Computed values

When hydrogen atom adsorbed on the clean (100) facet of TiC (surface coverage 0.82 /nm²) is calculated with r2SCAN+rVV10 (remark: this method missed its lab check), the adsorption energy E_ads (negative = exothermic) is -2.85 eV and the Ead referenced to 0.5 H₂ is -0.52 eV.
We ran optB88-vdW//rev-vdW-DF2 on adsorbed atomic I on the Si termination of C54-TiSi₂(111) with Si preadsorbed at 17.6 atoms nm⁻² (surface cell area 1.36 nm²) (remark: the same calculation in rev-vdW-DF2 missed its lab check on clean surfaces; the surface itself rearranges; the layer rearranges into a lower form than its reference; the layer has a lower arrangement that the search missed; the search may have missed a lower arrangement of the layer) and found that its E_ads (negative if bound) is -3.07 eV and its change in E_ads with respect to the pristine surface (positive = less strongly bound) is -0.63 eV.
We ran HSE06-D3//r2SCAN+rVV10 on ZrCp(NMe2)3 adsorbed on amorphous Si3N4 with 4.3 NH2 and 4.3 NH per nm² (intact molecule, surface coverage 0.86 nm^-2) (remark: not checked against measurements; partly dissociated, with a bond stretched by over 18%; one small patch, and a learned potential made the glass; the surface is metastable, as it has a lower form; a bond of the surface opens) and found that its adsorption energy E_ads (negative = exothermic) is -1.63 eV.
We ran RPBE-D3//r2SCAN+rVV10 on (benzene)(1,3-cyclohexadiene)ruthenium adsorbed on amorphous SiO2 with 4.1 Si-CH3 per nm² (intact molecule, surface coverage 0.69 nm^-2) (remark: not checked against measurements; one small patch, and a learned potential made the glass) and found that its adsorption energy E_ads (negative = exothermic) is -0.62 eV.
We ran optB88-vdW//rev-vdW-DF2 on the O₃ adsorbate on Ir(111) with an existing adlayer of 1.9 C5H4Me per nm² (surface cell area 1.61 nm²) (remark: the same calculation in rev-vdW-DF2 missed its lab check on clean surfaces; includes a transfer of charge that depends on the cell, and is probably overstated; an adsorbed state may be short-lived; only a state on top of the layer, and a chemisorbed one may have been missed; it may split as it lands) and found that its E_ads (negative if bound) is -1.05 eV.
When P(CH3)3 adsorbed on Al-terminated θ-CuAl2(001) precovered with 10.9 Al per nm² (1.46 nm² cell) is calculated with optB88-vdW//rev-vdW-DF2 (remark: the same calculation in rev-vdW-DF2 missed its lab check on clean surfaces), the E_ads (negative if bound) is -1.25 eV and the change in E_ads with respect to the pristine surface (positive = less strongly bound) is -0.03 eV.
We ran HSE06-D3//r2SCAN+rVV10 on thiophene adsorbed on bare α-MoO3(010) (coverage 0.77 per nm², intact) (remark: not checked against measurements; the gap nearly closes, so it's sensitive to the cell and method) and found that its adsorption energy E_ads (negative = exothermic) is -0.39 eV.
When NO adsorbed on CH₃-terminated Si(111), with one CH₃ on each top Si atom (intact molecule, surface coverage 0.87 nm^-2) is calculated with HSE06-D3//r2SCAN+rVV10 (remark: not checked against measurements; the gap nearly closes, so it's sensitive to the cell and method; at best metastable, as a reacted form is lower in r2SCAN+rVV10), the adsorption energy E_ads (negative = exothermic) is -0.09 eV.
When Mo(acac)3 adsorbed on Mo(110) (acac: acetylacetonate) is calculated with r2SCAN+rVV10//rev-vdW-DF2 (remark: the same calculation in rev-vdW-DF2 missed its lab check), the E_ads (negative if bound) is -7.29 eV and the energy of formation from Mo(s), CH₄(g), H₂O(g) and H₂(g) is 9.86 eV.
We ran ωB97M-V//r2SCAN+rVV10 on CO2 adsorbed on Ge(100)-(2×1), with one Cl on each dimer atom (coverage 0.78 per nm², intact) (remark: not checked against measurements) and found that its adsorption energy E_ads (negative = exothermic) is -0.39 eV.
When HCl on fluorinated bixbyite In₂O₃(111) (10.1 F/nm²) (intact molecule, surface coverage 0.56 nm^-2) is calculated with ωB97M-V//r2SCAN+rVV10 (remark: not checked against measurements; one of several forms of this termination; at best metastable, as a reacted form is lower in r2SCAN+rVV10), the adsorption energy E_ads (negative = exothermic) is -0.44 eV.
When SiCl4 adsorbed on bare Cu(110) (coverage 0.93 per nm², intact) is calculated with rev-vdW-DF2 (remark: the same calculation in r2SCAN+rVV10 missed its lab check; at best metastable, as a reacted form is lower in r2SCAN+rVV10), the adsorption energy E_ads (negative = exothermic) is -0.44 eV.